First-principles data

We ran r²SCAN+rVV10 on I4/mcm CuAl2(110) on Pa-3 RuSe2(100) and found that its closest atomic contact across the interface is 2.39 angstrom and its dipole-induced potential shift at the interface is -0.04 eV. We ran HSE06 + spin-orbit coupling on the CdSe/CdS0.375Se0.375Te0.25 heterojunction grown on GaSb(001) and found that its conduction-band offset (CdS0.375Se0.375Te0.25 minus CdSe) is 0.119 eV, its valence-band offset (CdSe minus CdS0.375Se0.375Te0.25) is -0.202 eV, its calculated Eg(CdSe) is 1.388 eV and its calculated Eg(CdS0.375Se0.375Te0.25) is 1.305 eV.